trigonal ordered Hf$_{0.8}$Ti$_{0.2}$S$_{1.2}$Se$_{0.8}$ (P3m1) (+1% [1-100] uniaxial strain, lateral dimensions fixed) was studied in r2SCAN+D3(BJ) (remark: without LO-TO splitting), where its highest optical phonon frequency at Γ equals 328 cm^-1.
Within SevenNet-l3i5 (machine-learned potential), trigonal Cd$_{2}$OS (P3m1) (under 0.5 GPa pressure) (remark: without LO-TO splitting) is found to have a highest optical phonon frequency at Γ of 376 cm^-1.
Al5GaSn (P4/mmm) was studied in DFT-r2SCAN, where its computed bandgap energy equals 0.00 eV.
monoclinic Y$_{6}$Ge$_{3}$Se$_{2}$S (C2/m) (biaxial ε$_{∥}$ = +0.75%, (001) plane) was studied in SevenNet-l3i5 (machine-learned potential), where its lowest zone-center optical phonon frequency (negative if imaginary) equals 71.75 cm^-1.
Sr3AuN (#221) was studied in optB88-vdW, where its heat of formation equals -0.74 eV/atom.
Within DFT-r2SCAN, monoclinic ordered Sc$_{0.375}$In$_{0.375}$Al$_{0.25}$N (P2/m) is found to have a volume per atom of 11.1 A^3/atom.
rhombohedral ordered Cd$_{0.125}$Hg$_{0.5}$Zn$_{0.375}$Se (R3m) was studied in TASK, where its computed bandgap energy equals 0.62 eV.
hexagonal MgTi$_{2}$C (P6$_{3}$/mmc) was studied in MACE-MPA-0 (machine-learned potential), where its heat of formation equals -0.50 eV/atom.
Within DFT-r2SCAN, tetragonal TaGa$_{2}$Al (I-4m2) is found to have an average DOS within approximately ±0.2 eV of the Fermi level of 0.129 states/eV per atom, a direction-averaged ω$_{p}$ of 2.149 eV, a ħω_p,ab of 2.275 eV, an intraband plasma energy for polarisation parallel to the c axis of 1.871 eV, a direction-averaged resistivity scaling figure of merit (ρ$_{0λ}$) of 56.13 10⁻¹⁶ Ω m² and a resistivity–mean free path product in the basal plane of 54.27 10⁻¹⁶ Ω m².
Ga2FeAsS3 (Cm) was studied in DFT-PBEsol (remark: not the ground state), where its heat of formation equals -0.32 eV/atom.
cubic NaKHgTe (F-43m) was studied in DSH, where its computed direct gap E$_{g}$,dir equals 1.993 eV.
cubic ScRhSe (F-43m) was studied in DFT-PBEsol, where its lowest zone-center optical phonon frequency (negative if imaginary) equals 165.5 cm^-1.
GeSSe (I212121) was studied in rSCAN (remark: doubtful), where its m$_{h}$* (harmonic average over directions) equals 1.306 m0.
Within DFT-PBEsol, B3 BeSe is found to have a volume per atom of 16.9 A^3/atom.
hexagonal MoP (+0.8% [1-100] uniaxial strain) was studied in DFT-r2SCAN, where its average DOS within approximately ±0.2 eV of the Fermi level equals 0.384 states/eV per atom, its average electron speed at the Fermi level equals 6.259 10⁵ m/s, its E$_{strained}$ − E$_{unstrained}$ equals 0.853 meV atom⁻¹ and its uniaxial normal stress (compression negative) equals 2.349 GPa.
Within DFT-HSE06, GaAl2P2As (Imm2) is found to have a computed direct gap E$_{g}$,dir of 2.388 eV.